Computed values

Crystal & Symmetry & System & Functional & Remark & Result \\
\hline
In$_{3}$GaO$_{6}$ & Ia$\bar{3}$ & cobalt-for-gallium substitution (CoGa), optimal growth conditions for forming the defect & r²SCAN with HSE06 band edges & - & E$_{f}$(q = +1, E$_{F}$ = E$_{VBM}$) -0.82 eV \\
hafnium titanate & P$\bar{1}$ & aluminum-for-hafnium substitution (AlHf), optimal growth conditions for forming the defect & r²SCAN with HSE06 band edges & - & E$_{f}$(q = +3, E$_{F}$ = E$_{VBM}$) 0.03 eV; E$_{f}$(q = +2, E$_{F}$ = E$_{VBM}$) 0.09 eV; E$_{f}$(q = +1, E$_{F}$ = E$_{VBM}$) 0.94 eV; E$_{f}$(q = 0, E$_{F}$ = E$_{VBM}$) 2.53 eV; E$_{f}$(q = -1, E$_{F}$ = E$_{VBM}$) 3.44 eV \\
ZnMo2O7 & P21 & Co on Zn's site, in the growth that favours it most & r²SCAN with HSE06 band edges & - & E$_{f}$(q = 0, E$_{F}$ = E$_{VBM}$) 0.16 eV \\
BaHI$_{3}$O$_{9}$ & P2$_{1}$/c & barium self-interstitial (Ba$_{i}$), in equilibrium with the competing phases the host would decompose into & r²SCAN with HSE06 band edges & further charges may be stable & E$_{f}$(q = +2, E$_{F}$ = E$_{VBM}$) -0.58 eV \\
C$_{6}$H$_{4}$Ag$_{2}$N$_{2}$O$_{5}$ & P2$_{1}$/c & chlorine-for-oxygen substitution (ClO), position 4e, fractional coordinates 0.18, 0.52, 0.25, with the crystal's decomposition phases as atomic reservoirs & r²SCAN+rVV10 with HSE06 band edges & further charges may be stable & E$_{f}$(q = +1, E$_{F}$ = E$_{VBM}$) -0.36 eV \\
hexagonal antiperovskite Ba$_{3}$SbN & - & nitrogen vacancy (VN), optimal growth conditions for forming the defect & r²SCAN+rVV10 with HSE06 band edges & further charges may be stable & E$_{f}$(q = +3, E$_{F}$ = E$_{VBM}$) -2.34 eV; E$_{f}$(q = +2, E$_{F}$ = E$_{VBM}$) -2.04 eV; E$_{f}$(q = +1, E$_{F}$ = E$_{VBM}$) -0.82 eV; E$_{f}$(q = 0, E$_{F}$ = E$_{VBM}$) 0.61 eV \\
YAG (yttrium aluminium garnet) & - & titanium-for-aluminum substitution (TiAl), Wyckoff position 16a at (0, 0, 0), chemical potentials most favourable to the defect & r²SCAN with HSE06 band edges & - & E$_{f}$(q = 0, E$_{F}$ = E$_{VBM}$) 0.33 eV \\
monoclinic ZrO2 & P21/c & Co on Zr's site, in the growth that favours it most & r²SCAN with HSE06 band edges & - & E$_{f}$(q = +3, E$_{F}$ = E$_{VBM}$) 1.08 eV; E$_{f}$(q = +2, E$_{F}$ = E$_{VBM}$) 0.96 eV; E$_{f}$(q = +1, E$_{F}$ = E$_{VBM}$) 1.65 eV \\
BaCu2O2 & I41/amd & Ba on Cu's site, in the growth that favours it most & r²SCAN with HSE06 band edges & further charges may be stable & E$_{f}$(q = +1, E$_{F}$ = E$_{VBM}$) 0.37 eV; E$_{f}$(q = 0, E$_{F}$ = E$_{VBM}$) 2.93 eV \\
Sr2Sb2O2Se3 & C2/m & F on Se's site, site 4i at 0.37 0 0.3, in the growth that favours it most & r²SCAN with HSE06 band edges & further charges may be stable; By its imaginary polar vibration the perfect crystal would distort at 0 K, and these numbers are for the undistorted form & E$_{f}$(q = +1, E$_{F}$ = E$_{VBM}$) 0.66 eV \\
Ca$_{2}$ZnN$_{2}$ & I4/mmm & zinc on the nitrogen site (ZnN), optimal growth conditions for forming the defect & r²SCAN with HSE06 band edges & further charges may be stable & E$_{f}$(q = +3, E$_{F}$ = E$_{VBM}$) 0.76 eV; E$_{f}$(q = +2, E$_{F}$ = E$_{VBM}$) 1.42 eV \\
barium yttrium tantalate & I4/m & yttrium on the barium site (YBa), optimal growth conditions for forming the defect & r²SCAN with HSE06 band edges & further charges may be stable & E$_{f}$(q = +1, E$_{F}$ = E$_{VBM}$) -2.37 eV; E$_{f}$(q = 0, E$_{F}$ = E$_{VBM}$) 2.28 eV; E$_{f}$(q = -1, E$_{F}$ = E$_{VBM}$) 7.85 eV \\
AcSF & P4/nmm & nitrogen-for-sulfur substitution (NS), optimal growth conditions for forming the defect & r²SCAN with HSE06 band edges & further charges may be stable & E$_{f}$(q = +2, E$_{F}$ = E$_{VBM}$) -0.56 eV \\
ErBi$_{2}$O$_{4}$Cl & P4/mmm & tin-for-bismuth substitution (SnBi), optimal growth conditions for forming the defect & r²SCAN with HSE06 band edges & - & E$_{f}$(q = +1, E$_{F}$ = E$_{VBM}$) -0.09 eV \\
C$_{20}$H$_{10}$F$_{2}$N$_{2}$O$_{2}$ & P$\bar{1}$ & sulfur-for-fluorine substitution (SF), in equilibrium with the competing phases the host would decompose into & r²SCAN+rVV10 with HSE06 band edges & - & E$_{f}$(q = 0, E$_{F}$ = E$_{VBM}$) 0.38 eV \\
alpha-V2O5 & Pmmn & Ti on V's site, in the growth that favours it most & r²SCAN+rVV10 with HSE06 band edges & - & E$_{f}$(q = +3, E$_{F}$ = E$_{VBM}$) -0.24 eV; E$_{f}$(q = +1, E$_{F}$ = E$_{VBM}$) 0.45 eV \\
Ba$_{2}$LaSbO$_{6}$ & R$\bar{3}$ & lanthanum vacancy (VLa), optimal growth conditions for forming the defect & r²SCAN with HSE06 band edges & - & E$_{f}$(q = +3, E$_{F}$ = E$_{VBM}$) 0.91 eV; E$_{f}$(q = +2, E$_{F}$ = E$_{VBM}$) 1.56 eV \\
BT2 & Pnma & iron-for-titanium substitution (FeTi), 4c site (0.27, 0.25, 0.9), most favorable growth conditions for this defect & r²SCAN with HSE06 band edges & - & E$_{f}$(q = +1, E$_{F}$ = E$_{VBM}$) -0.77 eV \\
CaCu$_{2}$O$_{4}$ & I4$_{1}$/a & copper self-interstitial (Cu$_{i}$), in equilibrium with the competing phases the host would decompose into & r²SCAN with HSE06 band edges & - & E$_{f}$(q = +3, E$_{F}$ = E$_{VBM}$) -0.44 eV; E$_{f}$(q = +2, E$_{F}$ = E$_{VBM}$) -0.38 eV \\
Y3ScO6 & Cmc21 & interstitial Y, in the growth that favours it most & r²SCAN with HSE06 band edges & further charges may be stable & E$_{f}$(q = +3, E$_{F}$ = E$_{VBM}$) -8.36 eV; E$_{f}$(q = +2, E$_{F}$ = E$_{VBM}$) -4.69 eV; E$_{f}$(q = +1, E$_{F}$ = E$_{VBM}$) -0.22 eV \\
tetragonal BaTiO3 & P4mm & Hf on Ti's site, in the growth that favours it most & r²SCAN with HSE06 band edges & By its imaginary polar vibration the perfect crystal would distort at 0 K, and these numbers are for the undistorted form & E$_{f}$(q = 0, E$_{F}$ = E$_{VBM}$) 0.18 eV \\
polonium(IV) oxide & Fm$\bar{3}$m & niobium-for-polonium substitution (NbPo), optimal growth conditions for forming the defect & r²SCAN with HSE06 band edges & - & E$_{f}$(q = +1, E$_{F}$ = E$_{VBM}$) -1.90 eV; E$_{f}$(q = 0, E$_{F}$ = E$_{VBM}$) 0.68 eV \\
perovskite potassium trifluoromagnesate & Pm$\bar{3}$m & lithium-for-magnesium substitution (LiMg), optimal growth conditions for forming the defect & r²SCAN with HSE06 band edges & further charges may be stable & E$_{f}$(q = 0, E$_{F}$ = E$_{VBM}$) 0.50 eV \\
beta-Sr2SiO4 & P21/c & N on O's site, site 4e at 0.29 0.0 0.57, in the growth that favours it most & r²SCAN with HSE06 band edges & - & E$_{f}$(q = +1, E$_{F}$ = E$_{VBM}$) -0.14 eV \\
GeAt4O12 & P-1 & interstitial O, in equilibrium with the phases into which the crystal would decompose & r²SCAN with HSE06 band edges & - & E$_{f}$(q = +1, E$_{F}$ = E$_{VBM}$) 0.71 eV \\
RbSmO$_{2}$ & R$\bar{3}$m & europium-for-samarium substitution (EuSm), optimal growth conditions for forming the defect & r²SCAN with HSE06 band edges & - & E$_{f}$(q = +1, E$_{F}$ = E$_{VBM}$) -1.11 eV; E$_{f}$(q = 0, E$_{F}$ = E$_{VBM}$) 0.01 eV \\
cadmium germanium nitride & I$\bar{4}$2d & germanium self-interstitial (Ge$_{i}$), in equilibrium with the competing phases the host would decompose into & r²SCAN with HSE06 band edges & further charges may be stable & E$_{f}$(q = +4, E$_{F}$ = E$_{VBM}$) 0.02 eV; E$_{f}$(q = +3, E$_{F}$ = E$_{VBM}$) 0.93 eV; E$_{f}$(q = +2, E$_{F}$ = E$_{VBM}$) 1.90 eV \\
ScVO4 & Cmcm & interstitial Sc, in the growth that favours it most & r²SCAN with HSE06 band edges & further charges may be stable & E$_{f}$(q = +1, E$_{F}$ = E$_{VBM}$) -0.76 eV \\
cesium tetraazidopalladate(II) & P2$_{1}$/c & oxygen-for-nitrogen substitution (ON), position 4e, fractional coordinates 0.23, 0.52, 0.08, with the crystal's decomposition phases as atomic reservoirs & r²SCAN with HSE06 band edges & - & E$_{f}$(q = +1, E$_{F}$ = E$_{VBM}$) -0.35 eV \\
Ti3GeO8 & C222 & Nb on Ti's site, site 4k at 0.25 0.25 0.75, in the growth that favours it most & r²SCAN with HSE06 band edges & further charges may be stable & E$_{f}$(q = +1, E$_{F}$ = E$_{VBM}$) -3.14 eV \\
Ruddlesden–Popper Ba$_{3}$Sn$_{2}$O$_{7}$ & - & antimony-for-tin substitution (SbSn), optimal growth conditions for forming the defect & r²SCAN with HSE06 band edges & further charges may be stable & E$_{f}$(q = 0, E$_{F}$ = E$_{VBM}$) 0.62 eV \\
Ba2HfO4 & I4/mmm & interstitial Hf, in the growth that favours it most & r²SCAN with HSE06 band edges & - & E$_{f}$(q = +2, E$_{F}$ = E$_{VBM}$) -0.95 eV \\